According to PBEsol, cesium tellurium iodide [No. 225] has an isotropic Poisson ratio (VRH) of 0.282, a polycrystalline P-wave velocity of 2.006 km s⁻¹, a transverse acoustic velocity vT in polycrystalline form of 1.106 km s⁻¹ and a θD from elastic constants of 104.4 K. According to PET-MAD-S 1.6 (machine-learned potential), kiddcreekite Cu6S8SnW has an isotropic Poisson ratio (VRH) of 0.324, a polycrystalline P-wave velocity of 4.327 km s⁻¹, a transverse acoustic velocity vT in polycrystalline form of 2.210 km s⁻¹ and a θD from elastic constants of 273.0 K. According to PBEsol, Al6Fe4IrRu [No. 139] has an isotropic Poisson ratio (VRH) of 0.254, a polycrystalline P-wave velocity of 6.756 km s⁻¹, a transverse acoustic velocity vT in polycrystalline form of 3.881 km s⁻¹ and a θD from elastic constants of 558.3 K. At the PBEsol level, barium yttrium oxide [No. 227] shows an isotropic Poisson ratio (VRH) of 0.363, a polycrystalline P-wave velocity of 5.504 km s⁻¹, a transverse acoustic velocity vT in polycrystalline form of 2.553 km s⁻¹ and a θD from elastic constants of 331.4 K. According to HSE06, L12 AgCu3 [No. 221] has an isotropic Poisson ratio (VRH) of 0.336, a polycrystalline P-wave velocity of 4.317 km s⁻¹, a transverse acoustic velocity vT in polycrystalline form of 2.148 km s⁻¹ and a θD from elastic constants of 301.7 K. According to PBEsol, AgCl6Cs2Ir [No. 225] has an isotropic Poisson ratio (VRH) of 0.333, a polycrystalline P-wave velocity of 3.312 km s⁻¹, a transverse acoustic velocity vT in polycrystalline form of 1.656 km s⁻¹ and a θD from elastic constants of 188.2 K. At the PBE0 level, H6NaRuY [No. 216] shows an isotropic Poisson ratio (VRH) of 0.218, a polycrystalline P-wave velocity of 5.692 km s⁻¹, a transverse acoustic velocity vT in polycrystalline form of 3.418 km s⁻¹ and a θD from elastic constants of 533.0 K. According to PBEsol, GeO8Zr3 [No. 215] has an isotropic Poisson ratio (VRH) of 0.318, a polycrystalline P-wave velocity of 7.685 km s⁻¹, a transverse acoustic velocity vT in polycrystalline form of 3.968 km s⁻¹ and a θD from elastic constants of 600.1 K. According to PBEsol, CuNb3 [No. 223] has an isotropic Poisson ratio (VRH) of 0.327, a polycrystalline P-wave velocity of 5.642 km s⁻¹, a transverse acoustic velocity vT in polycrystalline form of 2.861 km s⁻¹ and a θD from elastic constants of 377.4 K. At the PBEsol level, Ba2HfO6Pt [No. 225] shows an isotropic Poisson ratio (VRH) of 0.268, a polycrystalline P-wave velocity of 5.849 km s⁻¹, a transverse acoustic velocity vT in polycrystalline form of 3.292 km s⁻¹ and a θD from elastic constants of 458.8 K. At the HSE06 level, Al4TiY [No. 216] shows an isotropic Poisson ratio (VRH) of 0.205, a polycrystalline P-wave velocity of 7.236 km s⁻¹, a transverse acoustic velocity vT in polycrystalline form of 4.410 km s⁻¹ and a θD from elastic constants of 553.1 K. According to PBEsol, Ti2PtAu [Cmmm] has an isotropic Poisson ratio (VRH) of 0.317, a polycrystalline P-wave velocity of 4.782 km s⁻¹, a transverse acoustic velocity vT in polycrystalline form of 2.477 km s⁻¹ and a θD from elastic constants of 331.1 K. According to r²SCAN, Ta3Ag [Pm-3n] has an isotropic Poisson ratio (VRH) of 0.367, a polycrystalline P-wave velocity of 4.224 km s⁻¹, a transverse acoustic velocity vT in polycrystalline form of 1.934 km s⁻¹ and a θD from elastic constants of 248.7 K. According to LDA, Cs3IO [No. 221] has an isotropic Poisson ratio (VRH) of 0.266, a polycrystalline P-wave velocity of 2.734 km s⁻¹, a transverse acoustic velocity vT in polycrystalline form of 1.543 km s⁻¹ and a θD from elastic constants of 152.7 K. At the HSE06 level, TaV4W [F-43m] shows an isotropic Poisson ratio (VRH) of 0.324, a polycrystalline P-wave velocity of 5.881 km s⁻¹, a transverse acoustic velocity vT in polycrystalline form of 3.002 km s⁻¹ and a θD from elastic constants of 412.6 K. According to LDA, CuLaSn [No. 216] has an isotropic Poisson ratio (VRH) of 0.294, a polycrystalline P-wave velocity of 4.185 km s⁻¹, a transverse acoustic velocity vT in polycrystalline form of 2.259 km s⁻¹ and a θD from elastic constants of 261.2 K. At the PBEsol level, Ca6HfS8 [No. 225] shows an isotropic Poisson ratio (VRH) of 0.227, a polycrystalline P-wave velocity of 5.682 km s⁻¹, a transverse acoustic velocity vT in polycrystalline form of 3.378 km s⁻¹ and a θD from elastic constants of 390.1 K. At the PBEsol level, GaN2Ti7 [No. 225] shows an isotropic Poisson ratio (VRH) of 0.304, a polycrystalline P-wave velocity of 7.329 km s⁻¹, a transverse acoustic velocity vT in polycrystalline form of 3.886 km s⁻¹ and a θD from elastic constants of 539.7 K. At the PBEsol level, MgRhCuZn [Pmmm] shows an isotropic Poisson ratio (VRH) of 0.305, a polycrystalline P-wave velocity of 5.222 km s⁻¹, a transverse acoustic velocity vT in polycrystalline form of 2.764 km s⁻¹ and a θD from elastic constants of 386.0 K. At the PBEsol level, V3W5 [No. 229] shows an isotropic Poisson ratio (VRH) of 0.319, a polycrystalline P-wave velocity of 5.347 km s⁻¹, a transverse acoustic velocity vT in polycrystalline form of 2.758 km s⁻¹ and a θD from elastic constants of 376.2 K. At the PBEsol level, Nb3Ta [No. 10] shows an isotropic Poisson ratio (VRH) of 0.390, a polycrystalline P-wave velocity of 4.778 km s⁻¹, a transverse acoustic velocity vT in polycrystalline form of 2.029 km s⁻¹ and a θD from elastic constants of 262.7 K. According to LDA, AlF6Sr [No. 225] has an isotropic Poisson ratio (VRH) of 0.368. At the PBEsol level, GeHfRu2 [No. 225] shows an isotropic Poisson ratio (VRH) of 0.303, a polycrystalline P-wave velocity of 5.475 km s⁻¹, a transverse acoustic velocity vT in polycrystalline form of 2.911 km s⁻¹ and a θD from elastic constants of 394.7 K. At the BEEF-vdW level, Cu7Ge [Fm-3m] shows an isotropic Poisson ratio (VRH) of 0.341, a polycrystalline P-wave velocity of 4.494 km s⁻¹, a transverse acoustic velocity vT in polycrystalline form of 2.209 km s⁻¹ and a θD from elastic constants of 316.5 K.